| compound | space group | method | result |
|---|---|---|---|
| rocksalt TeYb | - | r2SCAN | shear modulus 31 GPa; Young's modulus (Y) 75 GPa |
| tetragonal Th2Tl3 | P4/m | r2SCAN | magnetization M 0.00 μB/atom |